## TiH(NH) adsorbed on N/Ti-terminated TiN(100)
rev-vdW-DF2 results
shortest Ti–N bond length between adsorbate and surface: 1.88 angstrom
shortest adsorbate-surface Ti-Ti bond length: 2.82 angstrom
shortest H–Ti bond length between adsorbate and surface: 1.96 angstrom
shortest N–Ti bond length between adsorbate and surface: 2.08 angstrom
Ti–H bond distance in the adsorbate: 1.93 angstrom
Ti–N bond distance in the adsorbate: 1.84 angstrom